Computed values

Task: estimate the binary-encounter-Bethe (BEB) theory on Hartree-Fock orbitals with an ωB97M-V threshold result for gaseous TeO2Br2 (name: dibromodioxotellurium) (remark: this method missed its lab check).
Answer: maximum total electron-impact ionization cross section 12.7 Å²

Q: What does harmonic transition-state theory on optB88-vdW//rev-vdW-DF2 give for the reaction Ru(cymene)(chd)* + O* → Ru(cymene)* + cyclo[CH(O)CH2CH2CHCHCH]* on Ru(10-11) (chd: 1,3-cyclohexadiene, cymene: p-cymene) (remark: the same calculation in rev-vdW-DF2 missed its lab check on barriers; the path may rise further; a much lower path may exist; only an estimate, as no saddle converged)?
A: The log10(k$_f$/s⁻¹) at 200 °C, per site at unit coverages is -4.0, the log10(k$_f$/s⁻¹) at 300 °C, per site at unit coverages is -1.0, the log10(k$_f$/s⁻¹) at 400 °C, per site at unit coverages is 1.2 and the log10 k$_b$ (s⁻¹ per site, unit coverages) at 300 °C is -20.8.

Q: What does ωB97M-V//r2SCAN+rVV10 give for the reaction CH3Cl(g) → CH3* + Cl* (dissociative adsorption) at two neighbouring atoms of a step's edge (bare Si and bare Si) on otherwise H-covered 4H-SiC(000-1) with bilayer steps (2.62 nm² cell) (remark: not checked against measurements; a structure isn't fully relaxed; its electronic state is in doubt)?
A: The reaction energy from separated reactants to product is -5.20 eV.

Q: What does r2SCAN+rVV10//rev-vdW-DF2 give for the reaction AlI4* → AlI3* + I* on Al-terminated Al3Ti(110) (remark: this method puts whole depositions too far uphill; a pose with a barely broken bond is lower)?
A: The ΔE$_{rxn}$ (species adsorbed separately) is -1.12 eV.

Task: estimate the harmonic transition-state theory on RPBE//rev-vdW-DF2 result for the elementary step CHCHCCHO* + O* → CHCHCCO* + OH* on Ir(100).
Answer: log10(k$_f$/s⁻¹) at 200 °C, per site at unit coverages 3.1, log10(k$_f$/s⁻¹) at 300 °C, per site at unit coverages 5.1, log10(k$_f$/s⁻¹) at 400 °C, per site at unit coverages 6.5 and log10 k$_b$ (s⁻¹ per site, unit coverages) at 300 °C 2.1

Q: What does HSE06 on r2SCAN geometries give for an O atom (bonded to 2 Ga and 1 Zn; 3.60 Å from the defect) at an O vacancy (charge +2; the missing O was bonded to 1 In and 3 Zn; nearest metals Zn at 2.0 Å, Zn at 2.5 Å, In at 2.5 Å, Zn at 2.9 Å and Zn at 3.2 Å) in amorphous InGaZnO4 of low density (4.75 g/cm³) (remark: such values missed their lab check; a learned potential made the glass)?
A: The electric quadrupole coupling constant C_Q of the O-17 nucleus is 5.23 MHz.

Task: estimate the rev-vdW-DF2 result for an ordered monolayer of the silanetriol C8H20O3Si (O-H* + R-Si(OH)3 → O-Si(OH)2R* + H2O, R = octyl) on Si(111), with one OH on each top Si atom (2-molecule cell, 3.13 molecules/nm²) (remark: this kind of calculation missed its lab check; such changes were mostly too negative; the silanes aren't cross-linked).
Answer: coating-induced vacuum level shift without band bending 0.28 eV

Task: estimate the r2SCAN+rVV10 result for a shorted capacitor of tetragonal (P4mm) PbZr0.5Ti0.5O3 (001) between Rh(001) electrodes (17 cation planes thick, ending in (Zr,Ti)O2, ordered alloy, fcc Rh strained to fit the film, abrupt single-domain model, at the interface that the polarization points away from) (remark: not checked against measurements; the electrode is strained by up to 6.0%).
Answer: density of atomic contacts across the interface between film-side Ti and electrode-side Rh 12.6 per nm², shortest distance from a film titanium atom to an electrode rhodium atom 2.96 angstrom and average Ti(film)–Rh(electrode) bond length 3.00 angstrom

Q: What does r2SCAN+rVV10 on rescaled r2SCAN geometries give for one O atom captured by the Si monovacancy in NbSi$_2$ (#180) (oxygen uptake from gaseous O$_2$ at a site bordered by 1 Si, counting the cost of creating the vacancy by moving one Si to its elemental phase) (remark: not checked against measurements)?
A: The dissolution energy neglecting zero-point vibrations is 0.38 eV and the solution energy E$_{sol}$ with r²SCAN ZPE is 0.40 eV.

Task: estimate the optB86b-vdW on r2SCAN geometries result for copper diffusing by the vacancy mechanism in AlSc (#221) (substituting for Sc, as a complex with a vacant Sc site) (remark: not checked against measurements; may not be converged with the cell's size).
Answer: solute–vacancy binding energy (positive = attractive) 0.14 eV

Q: What does hybrid DFT (HSE06) give for Pt on Sn's site in rutile SnO2 (P42/mnm) (charge +1, spin 1/2, about D2h symmetry, nucleus: O with 1 Pt at 1.94 Å and 2 Sn at 2.16 Å, 1.94 Å from the atom with the most spin, mean of 2 alike)?
A: The p contribution to the site's PAW-sphere spin magnetisation is 0.172 electrons.

Task: estimate the hybrid DFT (HSE06) result for a $\mathrm{Fe_{In}}$ center in InP (charge -1, spin 2, about D2d symmetry, nucleus: In with 4 P at 2.56 Å, 8.34 Å from the atom with the most spin, mean of 8 alike) (remark: the isotropic part lacks core polarization).
Answer: A$_{iso}$(¹¹⁵In) 1.83 MHz and ¹¹⁵In anisotropic HF coupling A$_{aniso}$ (A∥ = A$_{iso}$ + 2A_aniso) 0.10 MHz

Task: estimate the PBEsol ΔSCF on HSE06 geometries result for an O atom (bonded to 2 Si at 1.62 to 1.63 Å with an angle of 143°; 4.3 Å from the defect's centre; 0.6 Å into the amorphous SiO2 from the interface) at a Si vacancy with added 2 H (charge 0; 3.4 Å into the Si from the interface) in a stack of model structure 3 for the SiO$_2$-on-Si(001) system (remark: atoms' shifts narrowly missed their lab check; one small model of the interface).
Answer: O 1s core-electron binding energy shift (ΔCEBE), zeroed at the interior average of the amorphous SiO$_2$ film without the defect -0.87 eV, initial-state (IS) core-level shift ΔE$_{IS}$ of O 1s, with the mean binding energy inside the defect-free amorphous SiO$_2$ taken as zero 0.06 eV and final-state contribution to the O 1s core-level shift relative to the mean line inside defect-free amorphous SiO$_2$ -0.93 eV

Task: estimate the DFT (r2SCAN) result for a Ga atom (bonded to 4 O at 1.80 to 1.94 Å) (the lower in coupling of 2 such) in amorphous InGaO_x (In/Ga = 1/5) (pristine, quenched model 5) (remark: such values missed their lab check; a learned potential made the glass).
Answer: C_Q(⁷¹Ga) 18.5 MHz and asymmetry parameter η of the electric field gradient tensor 0.27

Q: What does rev-vdW-DF2 give for Al(N(CH$_3$)$_2$)2F adsorbed on Al-terminated D0₂₃-ZrAl$_3$(110) (remark: this method missed its lab check on binding energies)?
A: The ΔG$_{ads}$ (harmonic approximation, 200 °C, 10 Pa) is -1.52 eV, the ΔG$_{ads}$ (harmonic approximation, 300 °C, 10 Pa) is -1.20 eV and the ΔG$_{ads}$ (harmonic approximation, 400 °C, 10 Pa) is -0.89 eV.

Task: estimate the r2SCAN+rVV10 result for a Si dangling bond (backed by two Si and one Ge, a centre of the Pb family) near the interface of SiO2 on Si0.5Ge0.5(001) strained to Si (0.9 Å into the Si0.5Ge0.5 from interface 1, total charge 0, reaction: Si• + H2O → Si-OH + H) (remark: one path at one site in one model; the bonds that change differ from those named; the released atom ends up bonded, not free; may include a change elsewhere in the stack; not checked against measurements).
Answer: reverse reaction barrier 1.12 eV

Q: What does DD-PBE0 on HSE06 geometries give for $\mathrm{B_{N}}$–$\mathrm{B_{N}}$ in h-BN (#194) (at the measured lattice, charge -1, spin 1/2, about Cs symmetry, nucleus: N with 3 B at 1.38 to 1.43 Å, 2.53 Å from the atom with the most spin)?
A: The ¹⁴N isotropic hyperfine coupling constant is -1.40 MHz, the axial part b of the ¹⁴N hyperfine interaction (A∥ = a$_{iso}$ + 2b) is -0.35 MHz, the ¹⁴N NQCC is 0.94 MHz and the Voronoi spin population of the atom is -0.003 electrons.

Task: estimate the DD-RSH-CAM result for Er on Zn's site in Zn4SeS3 (P-43m) (an ordered alloy) (remark: a further charge may be stable; this method missed its lab check).
Answer: lower limit of the stable charge states -1 e

Q: What does PBEsol on r2SCAN geometries give for an added Al atom in a-Hf$_2$Si$_2$O$_5$N$_2$ (q = +3, midgap Fermi level, mean over the most stable site in each supercell) (remark: not checked against measurements; a learned potential made the glass)?
A: The heat of solution relative to bulk Al is -1.84 eV and the solution energy relative to an isolated Al atom is -5.64 eV.

Q: What does transition-state theory on rev-vdW-DF2//r2SCAN+rVV10 give for the reaction N2H4 → NHNH2* + H* (dissociative adsorption) on bare Ge(100), with buckled dimers (p(2×2)) (1.28 nm² surface cell) (remark: r2SCAN+rVV10 missed its lab check on barriers)?
A: The log10(rate/s⁻¹) per free site from the gas at 1 Torr, 300 °C is 2.1, the log10(rate/s⁻¹) per free site from the gas at 1 Torr, 400 °C is 2.1, the log10[k(100 °C)/s⁻¹], starting from the adsorbed state is -0.9, the log10[k(200 °C)/s⁻¹], starting from the adsorbed state is 1.9, the log10[k(300 °C)/s⁻¹], starting from the adsorbed state is 3.7 and the log10[k(400 °C)/s⁻¹], starting from the adsorbed state is 5.0.

Task: estimate the r2SCAN molecular dynamics result for one impact of a neutral 25 eV Ar atom on bare Mo(110) surface (normal incidence, aimed 0.1 Å from the topmost Mo atom, impact parameters 0.10 Å to top-layer Mo and 1.47 Å to Mo lying 2.1 Å below the top, slab temperature 0 K, depth measured from the topmost host atom (negative above it)) (remark: one trajectory, not a mean).
Answer: projectile–nearest-atom separation at 1.2 fs 4.17 angstrom, projectile–nearest-atom separation at 7.1 fs 3.52 angstrom, projectile–nearest-atom separation at 13 fs 2.87 angstrom, projectile–nearest-atom separation at 19 fs 2.22 angstrom, projectile–nearest-atom separation at 25.5 fs 1.62 angstrom and projectile–nearest-atom separation at 28.5 fs 1.52 angstrom

Q: What does DFT (r2SCAN) give for an O atom (bonded to 2 In and 2 Zn; 3.18 Å from the defect) at an O vacancy holding two H (charge +2; as one H on metal and a hydroxyl; the missing O was bonded to 3 In and 1 Zn; nearest metals Zn at 1.8 Å, In at 2.2 Å, In at 2.3 Å, In at 2.8 Å and In at 3.0 Å) in amorphous InZnO_x (In/Zn = 1/1) (remark: such values missed their lab check; a learned potential made the glass)?
A: The electric quadrupole coupling constant C_Q of the O-17 nucleus is 4.61 MHz and the asymmetry parameter η of the electric field gradient tensor is 0.22.

Task: estimate the HSE06 on r2SCAN geometries result for an H atom (neighbours Zn at 1.59 Å (which has 3 O), Zn at 1.68 Å (3 O), In at 2.40 Å (4 O); nearest O at 2.49 and 2.56 Å) at an O vacancy holding one H (charge -1; as H on metal; the missing O was bonded to 1 In and 3 Zn; nearest metals In at 1.7 Å, Zn at 1.9 Å, Zn at 2.0 Å, Zn at 2.2 Å and Zn at 3.1 Å) in amorphous InZnO_x (In/Zn = 1/3) (remark: such values missed their lab check, which had only other elements; a learned potential made the glass; it may ionize in a larger cell; metals trap two of the electrons, and in HSE06 such forms are almost never as stable as charge +1).
Answer: ²H quadrupole coupling constant C_Q 0.095 MHz and asymmetry parameter η of the electric field gradient tensor 0.20

Task: estimate the HSE06-D3(BJ)//r2SCAN+rVV10 with a ωB97M-V cluster correction result for the reaction Si3H8(g) → Si2H5* + SiH3* (dissociative adsorption; Si2H5 goes to the Ge atom and SiH3 to the Sn atom) at the two atoms of one dimer (bare Ge and bare Sn) on otherwise hydrogen-terminated Ge(001) 2x1 surface (2.56 nm² surface cell) (remark: not checked against measurements; one fragment hasn't reached its own site; other bonds change too).
Answer: reaction energy from separated reactants to product -0.77 eV

Q: What does r2SCAN with half a core hole give for an O atom (neighbours Ga at 1.85 Å (which has 4 O), Ga at 1.90 Å (4 O), Zn at 1.94 Å (4 O); 2.88 Å from the defect) at an O vacancy (charge +2; the missing O was bonded to 1 Ga and 3 Zn; nearest metals Zn at 2.1 Å, Ga at 2.3 Å, Zn at 2.5 Å, Zn at 2.7 Å and Zn at 2.9 Å) in amorphous GaZnO_x (Ga/Zn = 1/2) (remark: such values missed their lab check; a learned potential made the glass; includes a lasting rearrangement of the glass)?
A: The O K-edge absorption onset shift relative to the same atom without the defect is 0.11 eV and the O K-edge XAS spectral centroid relative to that of the same atom in the absence of the defect is -0.20 eV.

Task: estimate the hybrid DFT (HSE06) result for $\mathrm{Y_{Al}}$–$\mathrm{Sc_{Al}}$ in AlN (energetically preferred configuration in each charge state) (remark: the pair may not be bound; not checked against measurements).
Answer: (+1/0) charge transition level above the VBM at -1.5% hydrostatic volume change 0.107 eV, (+1/0) charge transition level above the VBM at +1.5% hydrostatic volume change 0.097 eV, ε(+1/0) − E$_{VBM}$ at -2% biaxial (001) strain 0.304 eV, ε(+1/0) − E$_{VBM}$ for the lowest-energy orientation under [100] uniaxial stress at -1% strain 0.150 eV and ε(+1/0) − E$_{VBM}$ for the lowest-energy orientation under [100] uniaxial stress at +1% strain 0.073 eV

Task: estimate the HSE06 on r2SCAN geometries result for a Ga atom (bonded to 5 O; 3.78 Å from the defect) at an O vacancy with one H 2.2 Å away (charge -1; as H on metal; the missing O was bonded to 1 Ga and 3 Zn; the metals nearest to the vacant site are Zn at 1.5 Å, Zn at 1.9 Å, Zn at 2.1 Å, Ga at 2.3 Å and Ga at 3.4 Å) in amorphous Ga-Zn oxide (Ga:Zn = 1:1) (remark: such values missed their lab check; a learned potential made the glass; the structure isn't a minimum in HSE06; metals trap two of the electrons).
Answer: C_Q(⁷¹Ga) -21.4 MHz

Task: estimate the RPBE result for diffusion of the pair of substitutional As and a vacancy on Si sites in bulk C11b WSi2 (remark: not checked against measurements).
Answer: migration energy 0.91 eV

Q: What does DFT (r2SCAN) give for an O atom (bonded to 1 In and 3 Zn at 1.91 to 2.23 Å) in amorphous InZnO_x (In/Zn = 1/5) (pristine, quenched model 4) (remark: such values missed their lab check; a learned potential made the glass)?
A: The electric quadrupole coupling constant C_Q of the O-17 nucleus is 2.57 MHz and the asymmetry parameter η of the electric field gradient tensor is 0.71.

Q: What does r2SCAN on HSE06 geometries give for a $\mathrm{Zn_{Ti}}$ center in rutile O$_2$Ti (#136) (charge -1, spin 1/2, about Cs symmetry, nucleus: Ti with 6 O at 1.83 to 2.09 Å, 2.09 Å from the atom with the most spin) (remark: this charge is never the stable one)?
A: The ⁴⁷Ti QCC is -18.9 MHz and the Voronoi spin population of the atom is -0.021 electrons.

Q: What does ωB97M-V//ωB97X-D3(BJ) give for the gas-phase dissociative ionization e⁻ + Pt(CO)2(NMe3) → Pt(CO)(NMe3) + CO⁺ + 2 e⁻ (remark: not checked against measurements)?
A: The thermochemical threshold E$_{th}$(0 K) is 14.82 eV.

Q: What does DFT (r2SCAN) give for a free-standing 0.76 nm thick (111) film of CoSi (P213) (12 atomic layers, unlike faces with the top one Co-terminated and cut 0.71 Å above the next Si layer, with 3 O atoms/nm² adsorbed in an ordered layer on the top face) (remark: magnetic here, unlike the bulk, perhaps spuriously; functionals differ widely on its moments)?
A: The max. site magnetic moment is 1.04 μB, the minimum atomic magnetic moment m$_{min}$ (negative when opposite to the largest moment) is -0.39 μB and the net total of the atom-resolved magnetic moments (25-atom cell) is 8.57 μB.